r2SCAN+SOC predicts that the (100) face of Mg2LaPd2 (I4/mmm, No. 139) (4.1 Å thin film) has a density of states within about 0.2 eV of the Fermi energy of 0.457 states/eV per atom.
r2SCAN+D3(BJ) predicts that the (10-10) surface of Sc4AgCu2Ga (R-3m) (5.4 Å film) has a density of states within about 0.2 eV of the Fermi energy of 0.775 states/eV per atom.
PBEsol gives the (110) face of MnFeAs (F-43m, No. 216) (9.6 Å thin film) (remark: doubtful) a density of states within about 0.2 eV of the Fermi energy of 0.833 states/eV per atom, a spin polarization near E_F of 57.22 % and a largest on-site spin moment of 2.949 Bohr magnetons.
r2SCAN gives the (001) face of Nb2Mo (I4/mmm, No. 139) (4.9 Å thin film) a density of states within about 0.2 eV of the Fermi energy of 0.725 states/eV per atom.
r2SCAN+SOC predicts that the (101) face of Sc5Au4In (P4/mmm, No. 123) (9.9 Å thin film) has a density of states within about 0.2 eV of the Fermi energy of 0.761 states/eV per atom.
PBEsol predicts that the (100) surface of ZrMoSi (Pnma) (6.9 Å film) has a density of states within about 0.2 eV of the Fermi energy of 0.848 states/eV per atom.
r2SCAN gives the (100) face of Mo5Ag (P2/m, No. 10) (10.7 Å thin film) a density of states within about 0.2 eV of the Fermi energy of 0.746 states/eV per atom.
HISS gives the (100) face of Sc5GeTe5 (C2/m, No. 12) (6.0 Å thin film) a density of states within about 0.2 eV of the Fermi energy of 0.267 states/eV per atom.
TASK predicts that the (101) surface of La3Cu2 (I4/mmm) (10.7 Å film) has a density of states within about 0.2 eV of the Fermi energy of 0.694 states/eV per atom.
HSE12s gives the (110) face of MnCo2Al3 (P4/mmm, No. 123) (6.0 Å thin film) a density of states within about 0.2 eV of the Fermi energy of 0.291 states/eV per atom, a spin polarization near E_F of -27.68 % and a largest on-site spin moment of 4.166 Bohr magnetons.
PBEsol predicts that the (001) face of V5Al2 (C2/m, No. 12) (19.9 Å thin film) has a density of states within about 0.2 eV of the Fermi energy of 1.225 states/eV per atom.
HSE06 predicts that the (10-11) surface of Sc4HfN4 (R-3m) (8.2 Å film) has a density of states within about 0.2 eV of the Fermi energy of 0.231 states/eV per atom.
HSE12 gives the (11-20) surface of ZrTiC2 (R-3m) (9.5 Å film) a density of states within about 0.2 eV of the Fermi energy of 0.120 states/eV per atom.
r2SCAN+SOC gives the (11-20) surface of LaHfAu2Ga2 (P-6m2) (8.9 Å film) a density of states within about 0.2 eV of the Fermi energy of 0.720 states/eV per atom.
BEEF-vdW predicts that HfTiInN (P-3m1) has a density of states within about 0.2 eV of the Fermi energy of 0.434 states/eV per atom.
r2SCAN predicts that Ti2InN (R-3m, No. 166) has a density of states within about 0.2 eV of the Fermi energy of 0.597 states/eV per atom and an average electron speed at the Fermi level of 2.637 10⁵ m/s.